| formula | symmetry | case | method | remark | ionization energy [eV] | expt. |
|---|---|---|---|---|---|---|
| ordered GaTe0.5Se0.5 | P3m1 | 2D sheet, 2 layers | HSE06@PBE | doubtful | 5.82 | - |
| ScSbSeTe2 | Cm | sheet, 1 layer | DFT-LDA | - | 4.97 | - |
| Sn2Ge4Se3Te3(010) | Cm | 12.5 Å film | DFT (PBEsol) | - | 4.58 | - |
| Sc4AlInN6 | C2/m | (010) surface, 14.1 Å film | DFT (PBE) | - | 3.41 | - |
| Cd2MgSeTe2 | P3m1 | (11-20) surface, 6.8 Å film | DFT (PBEsol) | - | 5.59 | - |
| Ti2N2O(010) | Cc | 7.7 Å film | DFT (PBEsol) | - | 6.33 | - |
| In2SeS | P63mc | sheet, 3 layers | optB88-vdW | doubtful | 6.27 | - |
| SnS | Pnma | (010) surface, 4.0 Å film | DFT (PBEsol) | - | 5.17 | SnS (Pnma): ionisation energy 4.71 eV (single crystal, 300 K, XPS) |
| InSbTe3 | R3m | 2D sheet, 1 layer | PBE+D3(BJ) | doubtful | 5.19 | - |
| In4NAs3(11-20) | R3m | 6.1 Å film | r2SCAN meta-GGA | - | 5.08 | - |
| ordered AlAs0.5Sb0.5(11-20) | R3m | 8.4 Å film | DFT (PBEsol) | - | 5.09 | - |
| InAlPAs(11-20) | R3m | 4.1 Å film | RPBE | - | 5.46 | - |
| ferroelectric LiNbO3 | R3c | (11-20) surface, 5.2 Å film | HSE06@PBE | - | 7.93 | - |
| ordered Hf0.5Ti0.5O2(010) | P21/m | 5.8 Å film | DFT (PBE) | - | 7.55 | - |
| Na3ClI2(11-20) | P-3m1 | 8.8 Å film | DFT (PBE) | - | 5.81 | - |
| ordered HgS0.5Te0.5(11-20) | R3m | 8.8 Å film | DFT-LDA | - | 5.43 | - |
| LiMgH3(11-20) | R3c | 7.4 Å film | PBE+D3 | - | 5.55 | - |
| In2GaAs2Sb(11-20) | P3m1 | 4.4 Å film | DFT (PBE) | - | 5.07 | - |
| Pb3SSeTe(11-20) | P3m1 | 8.7 Å film | PW91 | - | 4.76 | - |
| SnBiSbTe4 | R3m | 2D sheet, 2 layers | LAK | doubtful | 4.74 | - |
| Li2SnN2(11-20) | P-3m1 | 6.5 Å film | PBE+D3(BJ) | - | 4.35 | - |
| In2Ga2AlP5(11-20) | R3m | 4.0 Å film | r2SCAN meta-GGA | - | 5.87 | - |
| hexagonal La2O3(0001) | - | 12.1 Å film | r2SCAN+rVV10 | - | 5.75 | - |
| chalcopyrite CuGaSe2(110) | I-42d | 5.9 Å film | r2SCAN+D3(BJ) | - | 5.49 | - |